Computed values

Sc$_2$SiS(0 0 1) surface [I4$_1$/amd, #141] by r²SCAN => WF 4.17 eV
LiPd$_3$H$_4$(0 2 1) surface [Pbam, #55] by GGA-PBEsol => WF 4.46 eV
BaLaPd$_2$O$_4$(1 0 3) surface [P4/mmm, #123] by r²SCAN => WF 3.22 eV
TiNb$_2$(11-20) surface [P-3m1, #164] by r2SCAN+rVV10 => WF 4.67 eV
Ta$_2$Nb$_4$PtAl(1 2 1) surface [Pmmm, #47] by r²SCAN => WF 4.03 eV
HfNb3C4 [P-3m1], (01-12) surface by r²SCAN => WF 4.69 eV
V$_2$Be$_3$Zn(10-10) surface [P6$_3$/mmc, #194] by GGA-PBEsol => WF 4.55 eV
TiVTc4 [P4/mmm], (203) surface by GGA-PBEsol => WF 4.16 eV
YTcRu(0 1 1) surface [Imma, #74] by r²SCAN => WF 2.59 eV
SnPo(1 0 0) surface [Fm-3m, #225] by r2SCAN+rVV10 => WF 4.04 eV
uranium trisilicide(2 2 1) surface [Pm-3m, #221] by r²SCAN => WF 3.82 eV
MnIn(1 0 0) surface [P4/mmm, #123] by r²SCAN => WF 3.87 eV
Nb$_3$CN(0 1 2) surface [Fddd, #70] by r²SCAN => WF 3.53 eV
TiMnCo$_4$Zn$_2$(1 1 1) surface [P4/mmm, #123] by GGA-PBEsol => WF 4.42 eV
ordered Ga$_{0.4}$Al$_{0.6}$(10-11) surface [R-3m, #166] by r²SCAN => WF 4.09 eV
TaW$_3$(1 1 0) surface [Fm-3m, #225] by r²SCAN => WF 4.78 eV
TaNb$_2$Mo$_3$(12-32) surface [P-3m1, #164] by r²SCAN => WF 3.91 eV
Ta$_2$NbB$_2$(1 1 1) surface [Cmmm, #65] by r²SCAN => WF 4.29 eV
NaAl$_4$W$_3$Re$_4$O$_{27}$(1 0 0) surface [P2$_1$, #4] by r²SCAN => WF 6.07 eV
MgZrIrGa(0001) surface [P-3, #147] by r²SCAN => WF 3.41 eV
tritungsten carbide(10-14) surface [R-3c, #167] by r²SCAN => WF 4.20 eV
Mn2Ru4N [P-3m1], (01-12) surface by r²SCAN => WF 4.62 eV
Cs2Au3Br [P-3m1], (11-22) surface by r2SCAN+rVV10 => WF 2.81 eV
Hf$_2$TaAl(2 2 1) surface [Cmcm, #63] by r²SCAN => WF 4.25 eV
Zr5IrSb3 [P63/mcm], (0001) surface by r²SCAN => WF 3.35 eV
CaNiAl$_4$Ge$_2$(10-14) surface [R-3m, #166], spin-unpolarized by r²SCAN => WF 4.12 eV
Heusler LiAg$_2$Sn(1 1 0) surface by r²SCAN => WF 4.18 eV
Sc$_2$SiBSe(11-20) surface [P6$_3$/mmc, #194] by r²SCAN => WF 3.85 eV
TaW$_2$B(1 3 1) surface [Cmcm, #63] by r²SCAN => WF 4.51 eV
Fe5CoB2 [Pmn21], (100) surface by r²SCAN => WF 3.74 eV
LiFe$_2$Ru$_6$Al$_3$(1 3 2) surface [Immm, #71] by r²SCAN => WF 4.58 eV
Ti$_2$VW(1 1 0) surface [F-43m, #216] by r²SCAN => WF 4.21 eV